Crystal & Symmetry & Case & Method & Remark & Defect formation energy [eV] \\
\hline
Ga2NP & P3m1 & neutral vacant P site (Va_P) (site 2 of 3), 36-atom supercell, elemental reference states & PBE+D3(BJ) & doubtful: it includes the strain energy of another functional's geometry & 1.68 \\
fluorite-type AuGa2 & - & neutral H interstitial defect (H_i), Ga-rich limit, 24-atom supercell & DFT-r2SCAN & - & 0.91 \\
Mo2S3Te & P3m1 & neutral Mo-on-Te antisite, 24-atom cell, from the pure elements & rVV10 & - & 3.31 \\
Y2Ru2O7 pyrochlore & - & neutral vacant O site (Va_O) (next to 4 Y), 44-atom supercell, elemental reference states & DFT-r2SCAN & doubtful & 6.19 \\
AlGaMgO4 & R3m & neutral Al-on-Ga antisite (Al_Ga), 28-atom supercell, elemental reference states & DFT-PBE & - & -3.20 \\
CdCu3S4 & P3m1 & neutral vacant S site (Va_S) (site 4 of 4), 32-atom supercell, elemental reference states & DFT-PBEsol & - & 0.93 \\
Ga3AlN4 & P3m1 & neutral F interstitial defect (F_i), 32-atom supercell, elemental reference states & PBE+D3(BJ) & doubtful: it includes the strain energy of another functional's geometry & 0.14 \\
rock-salt HfN & - & neutral B interstitial defect (B_i), N-rich limit, 32-atom supercell & SevenNet-0 (machine-learned potential) & - & 2.92 \\